{"formula": "dissociation step CH₂C(ad) → CH₂(ad) + C(ad) on a C54-TiSi₂(131) slab terminated by Si and Ti atoms (lattice constants a < b < c)", "xc": "rev-vdW-DF2", "remark": "not checked against measurements; the surface itself rearranges", "surface reaction energy ΔE, each adsorbate in its own cell [eV]": 0.45}
{"formula": "bond scission in adsorbed SiI₂OC(CH₃)(CHC(CH₃)(O)) yielding the adsorbates SiIOC(CH₃)(CHC(CH₃)(O)) and I on the Si-terminated (011) facet of PtSi (cell edges b < a < c)", "xc": "rev-vdW-DF2", "remark": "not checked against measurements", "surface reaction energy ΔE, each adsorbate in its own cell [eV]": -0.39}